{"compound": "Ge3Sn3N8", "space_group": "Pm", "method": "PBE", "remark": "doubtful", "mh* (harmonic average over directions) [m₀]": 1.635}
{"compound": "TiWO5", "space_group": "I4mm", "method": "PBE", "remark": "doubtful", "mh* (harmonic average over directions) [m₀]": 1.469}